First-principles data

ωB97M-V/C-PCM//B3LYP-D4 gives the aqueous cleavage of the Si-O bond of SiH(SiH3)2-OH (a cluster model of silicon) by HF with H3O⁺ (3 further explicit waters, etchant at 1 mol/L, its parts already together, associative path) (remark: this method missed its lab check) a Gibbs free energy of activation ΔG‡ at 25 °C for the greatest climb from the reactants or any previously reached minimum of 46.2 kJ/mol and a per-bond log10 TST rate (rate in s⁻¹) for 1 M preassociated etchant at T = 25 °C of 4.7. ωB97M-V/C-PCM//B3LYP-D4 gives the aqueous oxidation of the Ge-Si bond of GeH-Si at a corner of a ten-atom cage cut from silicon and capped with H, as on a (111) face, with Si elsewhere (a cluster model of SiGe) by peracetic acid (3 further explicit waters, etchant at 1 mol/L, multistep oxidation) (remark: this method missed its lab check; ωB97M-V's barriers for Ge and SiGe are far above those from measured etch rates) a Gibbs free energy of activation ΔG‡ at 25 °C for the greatest climb from the reactants or any previously reached minimum of 129.5 kJ/mol and a log₁₀(k_TST/s⁻¹) per bond (25 °C, [etchant] = 1 M) of -9.9. DLPNO-CCSD(T)/CBS//B3LYP-D4 plus ωB97M-V/SMD solvation predicts that the aqueous cleavage of the Si-O bond of Si(OH)3-OPO(OH)2 (a cluster model of phosphosilicate glass) by HF with H3O⁺ (3 further explicit waters, etchant at 1 mol/L, its parts already together, associative path) (remark: this method missed its lab check) has a Gibbs free energy of activation ΔG‡ at 25 °C for the greatest climb from the reactants or any previously reached minimum of 39.9 kJ/mol and a per-bond log10 TST rate (rate in s⁻¹) for 1 M preassociated etchant at T = 25 °C of 5.8. PBE0-D3(BJ)/SMD//B3LYP-D4 predicts that Ge-O bond breaking by H2PO4⁻(aq) in GeO2 modeled as a Ge(OH)3-OGe(OH)3 cluster (3 further explicit waters, etchant at 1 mol/L, associative path) (remark: this method missed its lab check) has a Gibbs free energy of activation ΔG‡ at 25 °C for the greatest climb from the reactants or any previously reached minimum of 43.2 kJ/mol and a log₁₀(k_TST/s⁻¹) per bond (25 °C, [etchant] = 1 M) of 5.2. r2SCAN-D4/SMD//B3LYP-D4 predicts that aqueous-phase H2SO4 attack cleaving the Ti–N linkage of the Ti(OH)3-NHTi(OH)3 cluster representing an oxidized titanium nitride surface (3 further explicit waters, etchant at 1 mol/L, its parts already together, a second alternative to the lowest path found, a path on which the metal first binds the new group) (remark: this method missed its lab check; the metal has fewer neighbors than in many solids, so may react far more easily than its film; the metal may hold too few waters; ωB97M-V's barriers on metals are below measured ones; forms with a further bridge, which can be much lower, were left out) has a Gibbs free energy of activation ΔG‡ at 25 °C for the greatest climb from the reactants or any previously reached minimum of 46.4 kJ/mol. PBE0-D3(BJ)/SMD//B3LYP-D4 gives Si-N bond breaking by H2O (HF-assisted, aqueous, Si3N4 cluster model Si(NHSiH3)2(OH)-NHSiH3) (3 further explicit waters, etchant at 1 mol/L, associative path) (remark: this method missed its lab check; ωB97M-V's Si-N barriers are far below those from measured etch rates) a Gibbs free energy of activation ΔG‡ at 25 °C for the greatest climb from the reactants or any previously reached minimum of 67.0 kJ/mol and a log₁₀(k_TST/s⁻¹) per bond (25 °C, [etchant] = 1 M) of 1.0. r2SCAN-D4/SMD//B3LYP-D4 predicts that the aqueous cleavage of the Si-Si bond of SiH2(OH)-SiH2PH2 (a cluster model of phosphorus-doped silicon) by HF2⁻ (3 further explicit waters, etchant at 1 mol/L, associative path) (remark: this method missed its lab check) has a Gibbs free energy of activation ΔG‡ at 25 °C for the greatest climb from the reactants or any previously reached minimum of 65.4 kJ/mol and a log₁₀(k_TST/s⁻¹) per bond (25 °C, [etchant] = 1 M) of 1.3. PBE0-D3(BJ)/SMD//B3LYP-D4 predicts that the aqueous cleavage of the Si-O bond of SiF3-OSi(OH)3 (a cluster model of SiO2) by F⁻ (3 further explicit waters, etchant at 1 mol/L, associative path) (remark: this method missed its lab check) has a Gibbs free energy of activation ΔG‡ at 25 °C for the greatest climb from the reactants or any previously reached minimum of 42.9 kJ/mol and a log₁₀(k_TST/s⁻¹) per bond (25 °C, [etchant] = 1 M) of 5.3. ωB97M-V/SMD//B3LYP-D4 predicts that the aqueous oxidation of the Si-H bond of Si-H on the dimer of a nine-atom cage cut from Si(100) and capped with H (a cluster model of silicon) by HO2⁻ (3 further explicit waters, etchant at 1 mol/L, multistep oxidation) (remark: this method missed its lab check; probably too high, as this functional overestimates saddles with a long O-O bond) has a Gibbs free energy of activation ΔG‡ at 25 °C for the greatest climb from the reactants or any previously reached minimum of 88.0 kJ/mol, a log₁₀(k_TST/s⁻¹) per bond (25 °C, [etchant] = 1 M) of -2.6 and a log_10 of the per-bond second-order Eyring rate constant (M⁻¹ s⁻¹) at 25 °C in the dilute limit of -2.6. LC-ωPBE-D3(BJ)/SMD//B3LYP-D4 gives Si-N bond breaking by H2O (H3PO4-assisted, aqueous, Si3N4 cluster model Si(NHSiH3)2(NH2)-NHSiH3) (3 further explicit waters, etchant at 1 mol/L, an alternative to the lowest path found, associative path) (remark: this method missed its lab check; ωB97M-V's Si-N barriers are far below those from measured etch rates) a Gibbs free energy of activation ΔG‡ at 25 °C for the greatest climb from the reactants or any previously reached minimum of 30.2 kJ/mol. PBE0-D3(BJ)/SMD//B3LYP-D4 gives the aqueous reaction Si(NH2)3-NH2 + HF + HCl (Si–N cleavage, silicon nitride cluster model) (3 further explicit waters, etchant at 1 mol/L, its parts already together, associative path) (remark: this method missed its lab check; ωB97M-V's Si-N barriers are far below those from measured etch rates) a Gibbs free energy of activation ΔG‡ at 25 °C for the greatest climb from the reactants or any previously reached minimum of 41.2 kJ/mol and a per-bond log10 TST rate (rate in s⁻¹) for 1 M preassociated etchant at T = 25 °C of 5.6. r2SCAN-D4/SMD//B3LYP-D4 gives the aqueous cleavage of the Si-O bond of Si(CH2NH2)(OH)2-OSiH3 (a cluster model of a low-k film or a silane's monolayer) by F⁻ (3 further explicit waters, etchant at 1 mol/L, associative path) (remark: this method missed its lab check) a Gibbs free energy of activation ΔG‡ at 25 °C for the greatest climb from the reactants or any previously reached minimum of 49.4 kJ/mol and a log₁₀(k_TST/s⁻¹) per bond (25 °C, [etchant] = 1 M) of 4.1. PBE0-D3(BJ)/SMD//B3LYP-D4 predicts that HCl-mediated Si–N bond cleavage in the Si(OH)3-NHSiH3 cluster model of SiN_x in water (3 further explicit waters, etchant at 1 mol/L, its parts already together, an alternative to the lowest path found, direct path with no adduct) (remark: this method missed its lab check; ωB97M-V's Si-N barriers are far below those from measured etch rates) has a Gibbs free energy of activation ΔG‡ at 25 °C for the greatest climb from the reactants or any previously reached minimum of 56.4 kJ/mol. ωB97M-V/SMD//B3LYP-D4 predicts that Si–N bond cleavage by HF together with H3O⁺ in the silicon nitride cluster model SiF3-NHSiH3 in aqueous solution (3 further explicit waters, etchant at 1 mol/L, its parts already together, associative path) (remark: this method missed its lab check; rough, as its top isn't a saddle; ωB97M-V's Si-N barriers are far below those from measured etch rates) has a Δ‡G at 25 °C (greatest increase from the reactants or any preceding local minimum, counting those off the path) of 54.8 kJ/mol and a per-bond log10 TST rate (rate in s⁻¹) for 1 M preassociated etchant at T = 25 °C of 3.2. ωB97M-V/SMD//B3LYP-D4 gives the aqueous oxidation of the Si-Si bond of SiH-Si across the dimer of a nine-atom cage cut from Si(100) and capped with H (a cluster model of silicon) by HO2⁻ (3 further explicit waters, etchant at 1 mol/L, multistep oxidation) (remark: this method missed its lab check) a Gibbs free energy of activation ΔG‡ at 25 °C for the greatest climb from the reactants or any previously reached minimum of 43.3 kJ/mol, a log₁₀(k_TST/s⁻¹) per bond (25 °C, [etchant] = 1 M) of 5.2 and a log_10 of the per-bond second-order Eyring rate constant (M⁻¹ s⁻¹) at 25 °C in the dilute limit of 5.2. ωB97M-V/SMD//B3LYP-D4 predicts that the aqueous cleavage of the Ge-Sn bond of GeF3-SnH3 (a cluster model of GeSn) by HF (3 further explicit waters, etchant at 1 mol/L, a second alternative to the lowest path found, associative path) (remark: this method missed its lab check) has a Gibbs free energy of activation ΔG‡ at 25 °C for the greatest climb from the reactants or any previously reached minimum of 192.3 kJ/mol. ωB97M-V/C-PCM//B3LYP-D4 gives H2O2-mediated Hf–O bond scission in the HfO2 model cluster Hf(OH)3-OHf(OH)3 in water without cleavage of the etchant's O–O bond (3 further explicit waters, etchant at 1 mol/L, an alternative to the lowest path found, a path on which the metal first binds the new group) (remark: this method missed its lab check; the metal has fewer neighbors than in many solids, so may react far more easily than its film; the metal may hold too few waters; ωB97M-V's barriers on metals are below measured ones; forms with a further bridge, which can be much lower, were left out) a Gibbs free energy of activation ΔG‡ at 25 °C for the greatest climb from the reactants or any previously reached minimum of 83.6 kJ/mol. PBE0-D3(BJ)/SMD//B3LYP-D4 predicts that the aqueous cleavage of the Si-O bond of Si(CH(CH3)2)(OH)2-OSiH3 (a cluster model of a low-k film or a silane's monolayer) by water (helped by H3PO4) (3 further explicit waters, etchant at 1 mol/L, associative path) (remark: this method missed its lab check) has a Gibbs free energy of activation ΔG‡ at 25 °C for the greatest climb from the reactants or any previously reached minimum of 98.0 kJ/mol and a log₁₀(k_TST/s⁻¹) per bond (25 °C, [etchant] = 1 M) of -4.4. LC-ωPBE-D3(BJ)/SMD//B3LYP-D4 gives HF-mediated Si–N bond cleavage in the Si(NH2)(OH)2-NHSiH3 cluster model of SiN_x in water (3 further explicit waters, etchant at 1 mol/L, associative path) (remark: this method missed its lab check; probably overstates the barrier, as another protonated group would leave first; ωB97M-V's Si-N barriers are far below those from measured etch rates) a Gibbs free energy of activation ΔG‡ at 25 °C for the greatest climb from the reactants or any previously reached minimum of 57.1 kJ/mol and a log₁₀(k_TST/s⁻¹) per bond (25 °C, [etchant] = 1 M) of 2.8. ωB97M-V/C-PCM//B3LYP-D4 gives the aqueous cleavage of the Si-H bond of Si(GeH3)2(SiH3)-H (a cluster model of SiGe) by HF (3 further explicit waters, etchant at 1 mol/L, associative path) (remark: this method missed its lab check) a Gibbs free energy of activation ΔG‡ at 25 °C for the greatest climb from the reactants or any previously reached minimum of 101.6 kJ/mol and a log₁₀(k_TST/s⁻¹) per bond (25 °C, [etchant] = 1 M) of -5.0. LC-ωPBE-D3(BJ)/SMD//B3LYP-D4 predicts that the aqueous cleavage of the B-O bond of B(OH)2-OSi(OH)3 (a cluster model of borosilicate glass) by H3PO4 (3 further explicit waters, etchant at 1 mol/L, associative path) (remark: this method missed its lab check) has a Gibbs free energy of activation ΔG‡ at 25 °C for the greatest climb from the reactants or any previously reached minimum of 48.9 kJ/mol and a log₁₀(k_TST/s⁻¹) per bond (25 °C, [etchant] = 1 M) of 4.2. ωB97M-V/C-PCM//B3LYP-D4 predicts that Si–H bond cleavage in the silicon cluster model SiH(SiH3)2-H by OH⁻ in aqueous solution (3 further explicit waters, etchant at 1 mol/L, associative path) (remark: this method missed its lab check) has a Gibbs free energy of activation ΔG‡ at 25 °C for the greatest climb from the reactants or any previously reached minimum of 65.9 kJ/mol and a log₁₀(k_TST/s⁻¹) per bond (25 °C, [etchant] = 1 M) of 1.2. r2SCAN-D4/SMD//B3LYP-D4 gives aqueous Ge-Sn scission with F⁻ as the etching species (Ge(OH)3-SnH3 cluster for GeSn) (3 further explicit waters, etchant at 1 mol/L, an alternative to the lowest path found, associative path) (remark: this method missed its lab check) a Gibbs free energy of activation ΔG‡ at 25 °C for the greatest climb from the reactants or any previously reached minimum of 105.0 kJ/mol. LC-ωPBE-D3(BJ)/SMD//B3LYP-D4 predicts that the aqueous cleavage of the Si-Si bond of Si(SiH3)2(OH)-SiH3 (a cluster model of silicon) by F⁻ (4 further explicit waters, etchant at 1 mol/L, associative path) (remark: this method missed its lab check) has a Gibbs free energy of activation ΔG‡ at 25 °C for the greatest climb from the reactants or any previously reached minimum of 88.1 kJ/mol and a log₁₀(k_TST/s⁻¹) per bond (25 °C, [etchant] = 1 M) of -2.6. DLPNO-CCSD(T)/CBS//B3LYP-D4 plus ωB97M-V/SMD solvation predicts that the SiF3-OB(OH)2 + OH⁻ reaction in water (Si–O cleavage, borosilicate glass cluster model) (3 further explicit waters, etchant at 1 mol/L, associative path) (remark: this method missed its lab check) has a Gibbs free energy of activation ΔG‡ at 25 °C for the greatest climb from the reactants or any previously reached minimum of 78.3 kJ/mol and a log₁₀(k_TST/s⁻¹) per bond (25 °C, [etchant] = 1 M) of -0.9. PBE0-D3(BJ)/SMD//B3LYP-D4 gives the aqueous oxidation of the Ge-H bond of Ge(GeH3)2(SiH3)-H (a cluster model of SiGe) by peracetic acid (3 further explicit waters, etchant at 1 mol/L, one-step oxidation) (remark: this method missed its lab check; B3LYP-D4 and ωB97M-V disagree, so the saddle may be misplaced; ωB97M-V's barriers for Ge and SiGe are far above those from measured etch rates) a Gibbs free energy of activation ΔG‡ at 25 °C for the greatest climb from the reactants or any previously reached minimum of 92.2 kJ/mol and a log₁₀(k_TST/s⁻¹) per bond (25 °C, [etchant] = 1 M) of -3.4. ωB97M-V/SMD//B3LYP-D4 gives the aqueous cleavage of the Si-N bond of Si(NH2)(OH)2-NHSiH3 (a cluster model of silicon nitride) by HF2⁻ (3 further explicit waters, etchant at 1 mol/L, associative path) (remark: this method missed its lab check; probably overstates the barrier, as another protonated group would leave first; ωB97M-V's Si-N barriers are far below those from measured etch rates) a Gibbs free energy of activation ΔG‡ at 25 °C for the greatest climb from the reactants or any previously reached minimum of 61.5 kJ/mol, a log₁₀(k_TST/s⁻¹) per bond (25 °C, [etchant] = 1 M) of 2.0 and a log_10 of the per-bond second-order Eyring rate constant (M⁻¹ s⁻¹) at 25 °C in the dilute limit of 7.8. ωB97M-V/C-PCM//B3LYP-D4 predicts that the aqueous cleavage of the Ti-N bond of Ti(OOH)(OH)2-NHTi(OH)3 (a cluster model of titanium nitride in peroxide) by F⁻ (3 further explicit waters, etchant at 1 mol/L, a path on which the metal first binds the new group) (remark: this method missed its lab check; the metal has fewer neighbors than in many solids, so may react far more easily than its film; the metal may hold too few waters; ωB97M-V's barriers on metals are below measured ones; forms with a further bridge, which can be much lower, were left out) has a Gibbs free energy of activation ΔG‡ at 25 °C for the greatest climb from the reactants or any previously reached minimum of 25.9 kJ/mol and a log₁₀(k_TST/s⁻¹) per bond (25 °C, [etchant] = 1 M) of 8.3. LC-ωPBE-D3(BJ)/SMD//B3LYP-D4 gives Si(OSiH3)3–CH3 + HF·H3O⁺ (aqueous Si–C cleavage, low-k OSG cluster model) (3 further explicit waters, etchant at 1 mol/L, its parts already together, associative path) (remark: this method missed its lab check) a Gibbs free energy of activation ΔG‡ at 25 °C for the greatest climb from the reactants or any previously reached minimum of 178.3 kJ/mol and a per-bond log10 TST rate (rate in s⁻¹) for 1 M preassociated etchant at T = 25 °C of -18.5. ωB97M-V/SMD//B3LYP-D4 gives the aqueous cleavage of the Si-O bond of Si(OSiH3)2(CH3)-OSiH3 (a cluster model of a low-k organosilicate) by water (helped by F⁻) (3 further explicit waters, etchant at 1 mol/L, associative path) (remark: this method missed its lab check) a Gibbs free energy of activation ΔG‡ at 25 °C for the greatest climb from the reactants or any previously reached minimum of 103.4 kJ/mol, a log₁₀(k_TST/s⁻¹) per bond (25 °C, [etchant] = 1 M) of -5.3 and a log_10 of the per-bond second-order Eyring rate constant (M⁻¹ s⁻¹) at 25 °C in the dilute limit of -5.3. r2SCAN-D4/SMD//B3LYP-D4 gives the aqueous cleavage of the Si-N bond of Si(NHSiH3)(OSiH3)(OH)-NHSiH3 (a cluster model of silicon oxynitride) by HF (3 further explicit waters, etchant at 1 mol/L, an alternative to the lowest path found, associative path) (remark: this method missed its lab check; ωB97M-V's Si-N barriers are far below those from measured etch rates) a Gibbs free energy of activation ΔG‡ at 25 °C for the greatest climb from the reactants or any previously reached minimum of 49.2 kJ/mol. ωB97M-V/C-PCM//B3LYP-D4 gives acid hydrolysis of the Si–N bond in the SiCN cluster model Si(NH2)3-N(CH3)2 by aqueous H3O⁺ (3 further explicit waters, etchant at 1 mol/L, associative path) (remark: this method missed its lab check; probably overstates the barrier, as another protonated group would leave first; ωB97M-V's Si-N barriers are far below those from measured etch rates) a Gibbs free energy of activation ΔG‡ at 25 °C for the greatest climb from the reactants or any previously reached minimum of 42.5 kJ/mol and a log₁₀(k_TST/s⁻¹) per bond (25 °C, [etchant] = 1 M) of 5.3.